With PBEsol, we obtain for RbAuSeS in Pmc2$_{1}$ a static relative permittivity of 9.7.
With PBEsol, we obtain for Ba$_{4}$BiCl$_{5}$ in Immm (remark: doubtful) a static relative permittivity of 10.1.